| crystal | symmetry | system | method | remark | result | experimental value |
|---|---|---|---|---|---|---|
| Mo_i in amorphous SrTiO₃ | - | charge +2, mean over cells' lowest sites | r2SCAN | a learned potential made the glass; charge or spin leaves the guest in some cells | Bader charge of Mo 1.81 e; net spin moment 2 μB | - |
| a-InGaZnO (In:Ga:Zn = 2:3:1) | - | O atom (bonded to 3 Ga; 2.48 Å from the defect) at an O vacancy (charge 0; the missing O was bonded to 2 In and 1 Ga; nearest metals Ga at 1.5 Å, In at 2.4 Å, In at 2.5 Å, Zn at 2.9 Å and Ga at 2.9 Å) | LAK on r²SCAN geometries | such values missed their lab check; a learned potential made the glass | quadrupole coupling C_Q of ¹⁷O 5.71 MHz | - |
| Zn substituting for one Ni atom 1.7 Å beneath the (100) surface of ferromagnetic Ni | - | - | r²SCAN+rVV10 on rescaled rev-vdW-DF2 geometries | the same calculation in rev-vdW-DF2 missed its lab check on pure metals | substitution energy (Zn taken from solid Zn, Ni returned to ferromagnetic solid Ni) -0.32 eV; segregation energy (from the like site 5.2 Å deep, negative if this site is favored) 0.09 eV | - |
| one Ar atom on free-standing monolayer 1H-WSe2 with one Se vacancy in the upper face | - | - | rev-vdW-DF2 on r²SCAN+rVV10 geometries | r2SCAN+rVV10 missed its lab check on the few such cases measured; bonds of the sheet break open; new bonds form within the sheet; partly strain, at r2SCAN+rVV10's lattice constant | energy relative to the free gas (at the transition state for passing through) 8.66 eV; barrier to pass through the sheet from its physisorption well on the upper side 8.75 eV | - |
| beta-SiC | - | Mg atom occupying a Si lattice site, net spin 3 μB at charge +1 and 2 μB at charge 0 | r2SCAN | - | mass-weighted displacement ΔQ between the charge states (+1/0) 0.64 amu^½ Å; largest displacement of an atom between the charge states (+1/0) 0.05 Å | - |
| the reaction Ti(N(CH3)2)3(Cp)* + H* → Ti(N(CH3)2)2(Cp)* + HN(CH3)2* on N/Ti-terminated TiN(100) | - | - | r²SCAN+rVV10//rev-vdW-DF2 | the same calculation in rev-vdW-DF2 missed its lab check | activation barrier from the separately adsorbed reactants 1.80 eV | - |
| monoclinic (P21/c) ZrO2 with Si on 3.12% of the cation sites and Sn on 3.12% of the cation sites | - | stress-free, one quasi-random Zr30SiSnO64 cell | PBEsol | not checked against measurements | energy relative to the polar Pca21 phase -44.7 meV per formula unit | - |
| TiB₂ | P6/mmm | Ga atom occupying a Ti lattice site | optB86b-vdW on r²SCAN geometries | not checked against measurements; may not be converged with the cell's size | solution energy (against bulk Ga and bulk Ti) 5.51 eV | - |
| a-InGaZnO (In:Ga:Zn = 1:4:1) | - | O atom (neighbours Ga at 1.94 Å (which has 5 O), In at 2.13 Å (5 O), Ga at 2.15 Å (5 O), In at 2.18 Å (6 O); 2.41 Å from the defect) at an O vacancy holding one H (charge +1; as H on metal; the missing O was bonded to 1 In, 2 Ga and 1 Zn; nearest metals Ga at 1.8 Å, Zn at 2.1 Å, Ga at 2.3 Å, In at 2.4 Å and Ga at 3.5 Å) | HSE06 on r²SCAN geometries | such values missed their lab check; a learned potential made the glass | quadrupole coupling C_Q of ¹⁷O -2.68 MHz; field-gradient asymmetry η 0.56 | - |
| clean bixbyite Y₂O₃(111) surface | - | etch step *OH + *OH → *O + H2O(g) (H2O forming from OH and a neighbouring OH; once the site has reacted with 2 HCl), 1.94 nm² cell | r²SCAN+rVV10 | not checked against measurements; other bonds change too; the initial surface may have a lower form | reaction energy (to the separated products, at the best site found) 2.98 eV | - |
| alpha-quartz GeO₂ | P3₁21 | C–vacancy pair moving on the O sublattice, path: the lowest for long-range travel, charge 0 | HSE06 | not checked against measurements | migration barrier 2.72 eV | - |
| AlP | F-43m | - | PBEsol | - | lattice constant a 5.472 Å | a = 5.467 Å (cubic, 298 K) |
| elementary step AlCl₃* → AlCl₂* + Cl* on the Al/Sc-terminated Al₃Sc(111) surface precovered by 2.5 Me-amd nm⁻² | - | 2.03 nm² cell, Me-amd: N,N'-dimethylacetamidinate | r²SCAN+rVV10//rev-vdW-DF2 | the same calculation in rev-vdW-DF2 missed its lab check on clean surfaces' barriers; the saddle has no imaginary mode on a rigid slab; the layer rearranges into a higher form than its reference, and a lower one may exist | energy of the transition state relative to the gas-phase reactant -1.37 eV | - |
| polar orthorhombic (Pca21) ZrO2 with Ga on 6.25% of the cation sites and compensating vacancies on 1.56% of the O sites | - | clamped to the polar phase's (111) plane at +2% biaxial strain, in its own lowest orientation, one quasi-random Zr30Ga2O63 cell | r²SCAN+rVV10 | - | mean Bader charge of Ga 2.00 e; mean Bader charge of Zr 2.69 e; mean Bader charge of O -1.34 e | - |
| clean Al(111) | - | F atom (bonded to W, and to Al of the surface; one of 3 alike) of intact adsorbed WF6, coverage 0.91 per nm² | r²SCAN+rVV10 | partly dissociated, with a bond stretched by over 18%; at best metastable, as a reacted form is lower | bond length F-W 2.21 Å; bond length F-Al (to the surface) 1.81 Å; height above the adsorbate-free surface's top heavy atom 2.0 Å | - |
| Ga-Zn-O in the amorphous phase (Ga:Zn at. ratio 1:5) | - | Zn atom (bonded to 4 O; 3.55 Å from the defect) at an O vacancy (charge 0; the missing O was bonded to 4 Zn; nearest metals Zn at 1.5 Å, Zn at 1.8 Å, Zn at 1.9 Å, Zn at 2.5 Å and Zn at 3.3 Å) | r2SCAN | such values missed their lab check; a learned potential made the glass | quadrupole coupling C_Q of ⁶⁷Zn 16.6 MHz; field-gradient asymmetry η 0.68 | - |
| breaking of the H–I bond of surface-bound HI, giving H* and I*, on Mo(321) predosed to 6.3 I per nm² | - | 1.11 nm² cell | RPBE//rev-vdW-DF2 | any barrier to entering the layer is left out | energy of the transition state relative to the gas-phase reactant 0.35 eV | - |
| oxygen vacancy near the interface of germanium (001) with Al₂O₃ | - | 6.0 Å into the amorphous Al2O3 from interface 1, the upper (001) face of Ge against Al2O3, at a site bonded to 3 Al | HISS | one site in one model; one charge is only metastable; includes a wider rearrangement of the stack; not converged with the cell's size; a lower structure may be missing; the same calculation in HSE06 missed its lab check | transition level above valence band of Ge (+2/+1) 4.03 eV; transition level above valence band of Ge (+2/0) 2.82 eV | - |
| baddeleyite (ZrO₂) | - | Cl atom occupying an O lattice site neighboring an Al atom occupying a Zr lattice site, charge +1, spin 1/2, on the O site with 3 Zr at a mean 2.09 Å, about C1 symmetry, nucleus: O with 3 Zr at 2.06 to 2.15 Å, 2.73 Å from the atom with the most spin | HSE06 | this charge is never the stable one | isotropic ¹⁷O hyperfine coupling a -2.88 MHz; axial ¹⁷O hyperfine coupling b (A∥ = a + 2b) -3.71 MHz; quadrupole coupling eQVzz/h of ¹⁷O -0.57 MHz; field-gradient asymmetry η 0.82; net spin on the atom (in its Voronoi cell) 0.019 electrons; net s spin on the atom (in its PAW sphere) 0.001 electrons | - |
| Ta | Im-3m | Ir on Ta's site at the 1/2⟨111⟩ screw dislocation, Burgers vector 1/2⟨111⟩, line along ⟨111⟩, one defect per 8.5 Å of line | PBEsol | the same calculation in r2SCAN missed its lab check; only the best place tried, as it's hardly bound or is repelled | binding energy to the dislocation (positive if they attract) -0.08 eV | - |
| W | Pm3̄n | Rh solute | PBEsol on r²SCAN geometries | the same calculation in r2SCAN missed its lab check | equilibrium activation energy of diffusion as an interstitial, from its most stable site 7.17 eV | - |
| a Ga vacancy near the interface of Al2SiO5 on GaN(0001) | - | 6.1 Å into the GaN from interface 1, the Ga face, (0001), of GaN against Al2SiO5, at a site bonded to 4 N | HSE06 | one site in one model; this method missed its lab check | isotropic N-14 hyperfine coupling of the atom with the most spin (charge state -1) 18.5 MHz | - |
| H-free amorphous silicon oxycarbide with 9 at.% C (Si₄₂C₁₀O₆₄ model) | - | reaction Si-O + CH3OH → Si-OCH3 + H-O of one molecule with one Si-O bond, at one 1.68 Å bond picked for a low product, with the attacked Si bonded to 3 O and 1 C, and the leaving O to 2 Si at an angle of 125° to the bond | rev-vdW-DF2 on r²SCAN+rVV10 geometries | barely checked against measurements; the glass is a bond-switching model; probably about 0.2 eV too low, to judge by coupled cluster on molecules | transition-state energy (relative to the free gas and the empty glass) -0.26 eV; activation barrier (from the molecule's lowest state beside the bond) 0.31 eV | - |
| bare Pd(111) | - | surface Pd atom (bonded to 9 Pd, and to W of the adsorbate; 0.1 Å below the adsorbate-free surface's top heavy atom; one of 2 alike) beside the adsorbed product of the step WCl5 → WCl4* + Cl*, coverage 0.95 per nm² | r²SCAN+rVV10 | the product may have lower forms | shortest bond length Pd-Pd 2.67 Å; longest bond length Pd-Pd 2.89 Å; bond length Pd-W (to the adsorbate) 2.48 Å | - |
| ferroelectric o-phase (Pca21) HfO₂ (001) layer between two grounded N-terminated TaN (111) contacts | - | 8 cation planes thick, rock-salt TaN strained to fit the film, abrupt single-domain model, polarization counted from cubic fluorite | PBEsol on r²SCAN+rVV10 geometries | the same calculation in HSE06 missed its lab check; an electrode reconstructed | electron barrier (interface that the polarization points away from) 1.32 eV; electron barrier (interface that the polarization points toward) 3.24 eV; hole barrier (interface that the polarization points toward) 1.25 eV | - |
| the reaction SiH4* → SiH3* + H* on Si-terminated PtSi(011) (axes b < a < c) precovered with 6.3 Cl per nm² | - | 1.58 nm² cell | r²SCAN+rVV10//rev-vdW-DF2 | the same calculation in rev-vdW-DF2 missed its lab check on clean surfaces' barriers; the surface itself rearranges | activation barrier from the adsorbed reactant 0.38 eV; reverse activation barrier from the separately adsorbed products 0.61 eV; energy of the transition state relative to the gas-phase reactant 0.20 eV | - |
| Co(CH₂CHCH₂)(CO)₃* → Co(CO)₃* + CH₂CHCH₂* on Co/Si-terminated CoSi(100) with 14.1 Si/nm² preadsorbed | - | 1.56 nm² cell | harmonic transition-state theory on RPBE//rev-vdW-DF2 | the barrier may be far too high, as the path may not begin at the reactant's lowest pose; the surface itself rearranges; DFT didn't follow the whole path; may be too fast, as any rise to the separated fragments isn't counted | log10 of the reaction probability per collision from the gas (300 °C) -15.3 | - |
| α-cristobalite SiO2(101) with 4.9 single silanols per nm² | - | reaction Zr-O-H* + Ti(OMe)4 → Zr-O-Ti(OMe)3* + MeOH (next cycle's ligand exchange; following O-H* + ZrCl4 → O-ZrCl3* + HCl and then O-ZrCl3* + H2O → O-ZrCl2(OH)* + HCl and then O-ZrCl2(OH)* + H2O → O-ZrCl(OH)2* + HCl and then O-ZrCl(OH)2* + H2O → O-Zr(OH)3* + HCl; the grafted Zr is bonded to one O and one OH of the surface), 1.63 nm² cell | r²SCAN+rVV10 | - | highest occupied level of the slab (after the step, with any gaseous product gone, relative to vacuum) -6.94 eV; lowest unoccupied level of the slab (after the step, with any gaseous product gone, relative to vacuum) -2.31 eV; change in the cell's outward dipole (after the step, with any gaseous product gone, from the surface before the step) 0.46 e Å | - |
| Ru2Al3 | I4/mmm | free-standing 1.31 nm thick (110) film, 6 atomic layers | PBEsol on rescaled r²SCAN geometries | not checked against measurements | excess energy over the bulk crystal (0 K) 0.295 eV/atom; excess energy per nominal surface area (0 K) 2.29 J/m² | - |
| fluorite CaF₂ | - | Se atom occupying a F lattice site | HSE06 | a further charge may be stable; the carriers may be the host's own; a charge may not be stable; not checked against measurements | highest stable charge 5 e | - |
| bare rutile TiO2(110) | - | ordered monolayer of the carboxylic acid C3H6O2 (R-COOH → RCOO* + H*, R = ethyl, H* on a surface anion) | BEEF-vdW on rev-vdW-DF2 geometries | this kind of calculation missed its lab check; sensitive to the slab's thickness; at one density or more, not every molecule is bonded to the surface; at one density or more, protons moved, so the layer isn't quite the equation's product | packing density with the lowest energy per molecule (out of 2.61, 3.49 and 5.23) 2.61 molecules/nm² | - |
| hydroxylated alpha-phase Al₂O₃ (0001) with 15.3 × 10¹⁴ bridging OH groups per cm² | - | Mg atom (bonded to 3 O of the surface) of the adsorbed product of the step O-H* + O-Mg(C5H5)* → (O)2Mg* + CpH (earlier: MgCp2 binds at O-H and loses Cp as CpH), coverage 0.73 per nm² | r²SCAN on r²SCAN+rVV10 geometries | the product may have lower forms | Bader charge of Mg (ground state) 1.65 e; Bader charge of Mg (with the core hole, counting its charge) 2.29 e; adsorbate's gain of Bader electrons with the core hole (which overstates the charge transfer) 0.37 | - |